Calculated properties

Calculations on a slab model of the (112̄0) surface of CdSiP₂ (about 8 Å thick, orientation given in the ordered crystal's axes, with antimony in place of the outermost phosphorus) with HSE06 yield a conduction band minimum below the vacuum level of 4.21 eV.

With LDA, we obtain for the (010) surface of Sb4Se3Te3 in C2/m (4.2 Å film) (remark: doubtful: it includes the strain energy of another functional's geometry) a surface formation energy of 0.32 J m-2.

With SCAN, we obtain for a (001) slab of MgC₂ in I4/mmm (film 11.2 angstroms in thickness) a conduction band minimum below the vacuum level of 4.40 eV.

In the lab, MoSi2 (I4/mmm) shows a work function of 4.5 eV. With PBEsol, we obtain for a (0001) slab of beta-MoSi₂ in P6₂22 (film 11.0 angstroms in thickness) a vacuum work function of 4.31 eV.

With LDA, we obtain for the (111) surface of AuSn2 in Fm-3m (11.6 Å film) (remark: doubtful: it includes the strain energy of another functional's geometry) a surface formation energy of 0.55 J m-2.

Calculations on a neutral Te vacancy (site 6 of 6) in Mo4SSeTe6 in P3m1 (36-atom cell) with HSE06 yield a calculated largest Eg near the Fermi energy of 0.269 eV and a calculated gap between the highest occupied and lowest unoccupied levels of 0.269 eV.

Calculations on a (100) slab of Ni₂GeNb in Pmmn (film 8.0 angstroms in thickness) with PBEsol yield a vacuum work function of 4.32 eV.

With LAK, we obtain for a (110) slab of chalcopyrite InAgSe₂ (film 4.4 angstroms in thickness) (remark: doubtful: it includes the strain energy of another functional's geometry) a surface formation energy of 0.33 J m-2.